We ran r2SCAN on crystalline InGaZnO4 (R3m) at a substitutional Ca doping level of 1.4×10²¹/cm³ (Zn-site fraction 11.1%) (host crystal with unmixed Ga and Zn layers at its undoped r2SCAN lattice constants, regularly spaced neutral dopants, without spin-orbit effects) (remark: not checked against measurements) and found that its number of free carriers per dopant in the host's bands is 0.00.